Simulation summary

Task: estimate the r2SCAN ΔSCF on r2SCAN+rVV10 geometries result for a Ru atom (in a molecule with no bond to the surface; bonded to 10 C) of intact adsorbed (benzene)(1,3-cyclohexadiene)ruthenium on hydroxylated α-Al2O3 (0001) facet with bridge-bonded OH at a surface concentration of 15.3/nm² (surface coverage 0.73 nm⁻²) (remark: its lab check passed, but had no case like this; its calibration, in a metal, may not carry over; less sure for a transition metal in a compound).
Answer: EB(Ru 3d5/2) (adsorbate-free surface E_vac = 0, calibrated to one experimental line) 284.43 eV

Task: estimate the PBEsol ΔSCF on r2SCAN+rVV10 geometries result for a Ru atom (in HO2Ru; bonded to H and 2 O, and to C of the surface) of reacted RuO4 (split into HORu (with H from the slab, on C) and 3 × O (on Si)) on CH3–Si(111) with 100% coverage of the atop sites (surface coverage 0.87 nm⁻²) (remark: its lab check passed, but had no case like this; its calibration, in a metal, may not carry over; other products may be lower; less sure, as electrons probably drifted into a level that the hole pulls down; less sure for a transition metal in a compound).
Answer: EB(Ru 3d5/2) (adsorbate-free surface E_vac = 0, calibrated to one experimental line) 284.90 eV

Q: What does RPBE ΔSCF on r2SCAN+rVV10 geometries give for a surface Ru atom (bonded to 6 Al and 4 Ru, and to O of the adsorbate; level with the adsorbate-free surface's top heavy atom) beside intact adsorbed phenol on clean (110) surface of RuAl (surface coverage 1.00 nm⁻²) (remark: its lab check passed, but had no case like this; its calibration, in a metal, may not carry over)?
A: The Ru 3d5/2 binding energy (referenced to the Fermi level, calibrated to one measured line) is 278.63 eV.

Q: What does r2SCAN ΔSCF on r2SCAN+rVV10 geometries give for a surface Ru atom (bonded to H and 9 Ru; level with the adsorbate-free surface's top heavy atom) beside intact adsorbed Zr(NEtMe)4 on bare Ru(0001) (coverage 0.63 per nm²) (remark: its lab check passed, but had no case like this)?
A: The Ru 3d5/2 binding energy (referenced to the Fermi level, calibrated to one measured line) is 279.68 eV, the Ru 3d5/2 chemical shift referenced to the substrate's own Ru 3d5/2 line is -0.32 eV, the initial-state part of BE(Ru 3d5/2) − BE(substrate Ru 3d5/2) is -0.27 eV and the screening component of the substrate-referenced ruthenium 3d5/2 binding-energy shift is -0.05 eV.

Q: What does r2SCAN ΔSCF on r2SCAN+rVV10 geometries give for a Ru atom (in O2Ru; bonded to 2 O, and to 2 Ti of the surface) of reacted RuO4 (split into ORu (on Ti) and 3 × O (on Ti)) on adsorbate-free Ti(0001) (surface coverage 0.84 nm⁻²) (remark: its lab check passed, but had no case like this; its calibration, in a metal, may not carry over; other products may be lower; less sure for a transition metal in a compound)?
A: The Ru 3d5/2 binding energy (referenced to the Fermi level, calibrated to one measured line) is 279.03 eV.

Task: estimate the r2SCAN ΔSCF on r2SCAN+rVV10 geometries result for a Ru atom (bonded to 10 C) of intact adsorbed Ru(EtCp)2 on (001) facet of monoclinic-phase HfO2, fluorinated to 7.6 bridging F per nm² (surface coverage 0.95 nm⁻²) (remark: its lab check passed, but had no case like this; one of several forms of this termination; the surface is metastable, as it has a lower form; its calibration, in a metal, may not carry over; less sure for a transition metal in a compound).
Answer: EB(Ru 3d5/2) (adsorbate-free surface E_vac = 0, calibrated to one experimental line) 285.54 eV

Task: estimate the RPBE ΔSCF on r2SCAN+rVV10 geometries result for a Ru atom (bonded to 4 O, and to Co of the surface) of intact adsorbed RuO4 on bare CoSi2(111), ending in a Si-Co-Si trilayer (coverage 0.91 per nm²) (remark: its lab check passed, but had no case like this; partly dissociated, with a bond stretched by over 18%; may be in another magnetic state; its calibration, in a metal, may not carry over; at best metastable, as a reacted form is lower; a bond of the surface opens; less sure for a transition metal in a compound).
Answer: Ru 3d5/2 binding energy (referenced to the Fermi level, calibrated to one measured line) 280.01 eV